Computed values

crystal  space group  case  theory  remark  specific surface energy [J/m^2]
Ga2SeTe2  Cc  (010)-oriented surface, 10.5-Å-thick slab  GGA-PBEsol  -  0.4
VMo2  P21/m  (010) surface, 10.9 Å film  HSE  doubtful: it includes the strain energy of another functional's geometry  3.2